| Compound | Case | Theory | Remark | Result |
|---|---|---|---|---|
| monoclinic HfO2 | vacancy–Si defect pair (V_{Hf}–Si_{Hf}) | DFT-HSE06 | Si_Hf–v_Hf(-4) may not be converged; Si_Hf–v_Hf can rearrange into a lower defect; some electrons of Si_Hf(-2) may be the host's own; v_Hf(-4) may not be converged | binding energy for Fermi level at the conduction band minimum (isolated defects minus complex) 0.68 eV |
| monoclinic ZrO2 | Ca–C defect pair (Ca_{Zr}–C_{O}) | PBE0 | - | binding energy for C_{O}⁺¹ + Ca_{Zr}⁻² -> (C_{O}-Ca_{Zr})⁻¹ (isolated defects minus complex) 0.87 eV; binding energy for C_{O}⁰ + Ca_{Zr}⁻² -> (C_{O}-Ca_{Zr})⁻² (isolated defects minus complex) 0.24 eV; binding energy for C_{O}⁻² + Ca_{Zr}⁻² -> (C_{O}-Ca_{Zr})⁻⁴ (isolated defects minus complex) -1.39 eV |